{"formula": "IrTi7Si8", "sg": "Pm, monoclinic", "case": "-1% biaxial strain in the (001) plane", "xc": "GGA-PBEsol", "average DOS within approximately ±0.4 eV of the Fermi level [states/eV per atom]": 0.493, "total energy per atom referenced to zero strain [meV atom⁻¹]": 2.596, "mean in-plane stress (negative in compression) [GPa]": -2.727}
{"formula": "filled skutterudite Fe4LaSb12", "xc": "GGA-PBEsol", "average DOS within approximately ±0.4 eV of the Fermi level [states/eV per atom]": 0.356, "spin polarization near the Fermi level [%]": -35.79, "maximum spin magnetic moment on a single atom [μB]": 0.259}
{"formula": "NaSbSTe", "sg": "Pmm2, orthorhombic", "case": "at 6 GPa", "xc": "GGA-PBE", "remark": "doubtful", "average DOS within approximately ±0.4 eV of the Fermi level [states/eV per atom]": 0.211}
{"formula": "Cr5Te8", "sg": "P-3m1, trigonal", "case": "at 2 GPa", "xc": "LDA", "average DOS within approximately ±0.4 eV of the Fermi level [states/eV per atom]": 0.520, "spin polarization near the Fermi level [%]": 53.69, "maximum spin magnetic moment on a single atom [μB]": 2.827}
{"formula": "Ga3NPAs", "sg": "Cm", "case": "-0.5% biaxial strain in the (001) plane", "xc": "GGA-PBEsol", "average DOS within approximately ±0.4 eV of the Fermi level [states/eV per atom]": 0.036, "total energy per atom referenced to zero strain [meV atom⁻¹]": 0.514, "mean in-plane stress (negative in compression) [GPa]": -0.874}
{"formula": "MnFeNi6", "sg": "P4/mmm", "xc": "LDA", "average DOS within approximately ±0.4 eV of the Fermi level [states/eV per atom]": 1.042, "spin polarization near the Fermi level [%]": -9.28, "maximum spin magnetic moment on a single atom [μB]": 2.812}
{"formula": "CrZrN2", "sg": "P-6, hexagonal", "xc": "GGA-PBEsol", "remark": "doubtful", "average DOS within approximately ±0.4 eV of the Fermi level [states/eV per atom]": 0.405, "spin polarization near the Fermi level [%]": 8.93, "maximum spin magnetic moment on a single atom [μB]": 1.335}
{"formula": "Hf2TiVN4", "sg": "P2/m", "xc": "GGA-PBE", "average DOS within approximately ±0.4 eV of the Fermi level [states/eV per atom]": 0.368, "maximum spin magnetic moment on a single atom [μB]": 1.177}
{"formula": "Nb2MoHf3N6", "sg": "P-3m1, trigonal", "xc": "r²SCAN", "average DOS within approximately ±0.4 eV of the Fermi level [states/eV per atom]": 0.367}
{"formula": "Co2TaZr2Si3", "sg": "Cmc2_1, orthorhombic", "case": "+1.6% biaxial strain in the (001) plane", "xc": "GGA-PBE", "average DOS within approximately ±0.4 eV of the Fermi level [states/eV per atom]": 0.650}
{"formula": "ScNi6C2Te2", "sg": "Pm", "case": "+2.4% biaxial strain in the (100) plane", "xc": "r²SCAN", "average DOS within approximately ±0.4 eV of the Fermi level [states/eV per atom]": 0.538}
{"formula": "Pt3Ta5Si8", "sg": "Pm, monoclinic", "xc": "GGA-PBEsol", "average DOS within approximately ±0.4 eV of the Fermi level [states/eV per atom]": 0.386}
{"formula": "Sn6O", "sg": "P-31c", "xc": "rev-vdW-DF2", "average DOS within approximately ±0.4 eV of the Fermi level [states/eV per atom]": 0.481}
{"formula": "NbTa2CN2", "sg": "Cm, monoclinic", "xc": "GGA-PBE", "average DOS within approximately ±0.4 eV of the Fermi level [states/eV per atom]": 0.237}
{"formula": "Sn4CuAg11", "sg": "Fmm2, orthorhombic", "case": "+3% biaxial strain in the (010) plane", "xc": "GGA-PBE", "average DOS within approximately ±0.4 eV of the Fermi level [states/eV per atom]": 0.276, "total energy per atom referenced to zero strain [meV atom⁻¹]": 12.03, "mean in-plane stress (negative in compression) [GPa]": 3.202}
{"formula": "HfW3S8", "sg": "P-6m2, hexagonal", "xc": "GGA-PBEsol", "average DOS within approximately ±0.4 eV of the Fermi level [states/eV per atom]": 0.100}
{"formula": "CoRh", "sg": "P-3m1, trigonal", "xc": "GGA-PBE", "average DOS within approximately ±0.4 eV of the Fermi level [states/eV per atom]": 1.243, "maximum spin magnetic moment on a single atom [μB]": 1.817}
{"formula": "Al2In4N3As3", "sg": "Cm, monoclinic", "case": "on the lattice of In4Al2N3P3", "xc": "GGA-PBE", "average DOS within approximately ±0.4 eV of the Fermi level [states/eV per atom]": 0.164}
{"formula": "TiRuO4", "sg": "P21/c", "case": "+2.25% shear strain between [001] and [010]", "xc": "GGA-PBEsol", "average DOS within approximately ±0.4 eV of the Fermi level [states/eV per atom]": 0.649, "spin polarization near the Fermi level [%]": -12.66, "maximum spin magnetic moment on a single atom [μB]": 0.360, "total energy per atom referenced to zero strain [meV atom⁻¹]": 1.895, "shear stress [GPa]": 2.846}
{"formula": "Ag7InO4", "sg": "C2/m, monoclinic", "case": "+2.25% biaxial strain in the (001) plane, other dimensions held", "xc": "GGA-PBEsol", "remark": "doubtful: the average over energy may be far from the value at the Fermi level itself, and can even change the other way", "average DOS within approximately ±0.4 eV of the Fermi level [states/eV per atom]": 0.076}
{"formula": "Re2Mo2S5Se3", "sg": "Pm, monoclinic", "case": "+1.6% uniaxial strain along [010], other dimensions held", "xc": "PBE+D3(BJ)", "average DOS within approximately ±0.4 eV of the Fermi level [states/eV per atom]": 0.460, "total energy per atom referenced to zero strain [meV atom⁻¹]": 2.203, "applied uniaxial stress (σ > 0 for tension) [GPa]": 2.354}
{"formula": "VTa3S10", "sg": "Cm, monoclinic", "xc": "GGA-PBE", "average DOS within approximately ±0.4 eV of the Fermi level [states/eV per atom]": 0.413}
{"formula": "W6C5", "sg": "C2/m", "xc": "LAK", "average DOS within approximately ±0.4 eV of the Fermi level [states/eV per atom]": 0.308}
{"formula": "orthorhombic VLaO3", "case": "no spin", "xc": "GGA-PBE", "average DOS within approximately ±0.4 eV of the Fermi level [states/eV per atom]": 0.683}
{"formula": "Pb2Si6C7Ge", "sg": "P3m1, trigonal", "case": "-1.2% biaxial strain in the (0001) plane", "xc": "rev-vdW-DF2", "average DOS within approximately ±0.4 eV of the Fermi level [states/eV per atom]": 0.135, "total energy per atom referenced to zero strain [meV atom⁻¹]": 4.632, "mean in-plane stress (negative in compression) [GPa]": -4.447}
{"formula": "Mo2Si5C7", "sg": "R3m, rhombohedral", "case": "at 2 GPa", "xc": "GGA-PBEsol", "average DOS within approximately ±0.4 eV of the Fermi level [states/eV per atom]": 0.267}
{"formula": "Sn5Ge", "sg": "Cm", "case": "+1.2% biaxial strain in the (010) plane", "xc": "GGA-PBEsol", "average DOS within approximately ±0.4 eV of the Fermi level [states/eV per atom]": 0.121, "total energy per atom referenced to zero strain [meV atom⁻¹]": 1.996, "mean in-plane stress (negative in compression) [GPa]": 0.797}
{"formula": "VNbTa4N6", "sg": "P-6, hexagonal", "case": "at 7.5 GPa", "xc": "LDA", "average DOS within approximately ±0.4 eV of the Fermi level [states/eV per atom]": 0.198}
{"formula": "HgCu2Cd2MgO6", "sg": "Cm, monoclinic", "xc": "r²SCAN", "average DOS within approximately ±0.4 eV of the Fermi level [states/eV per atom]": 0.227, "spin polarization near the Fermi level [%]": -73.70, "maximum spin magnetic moment on a single atom [μB]": 0.642}
{"formula": "Ge2BiGa3S8", "sg": "C222, orthorhombic", "xc": "GGA-PBE", "average DOS within approximately ±0.4 eV of the Fermi level [states/eV per atom]": 0.193}
{"formula": "ZrSi7C4Ge4", "sg": "P3m1, trigonal", "xc": "GFN1-xTB (tight binding)", "average DOS within approximately ±0.4 eV of the Fermi level [states/eV per atom]": 0.415}
{"formula": "Pb3V10Si3", "sg": "P-62m, hexagonal", "xc": "AM05", "average DOS within approximately ±0.4 eV of the Fermi level [states/eV per atom]": 0.874}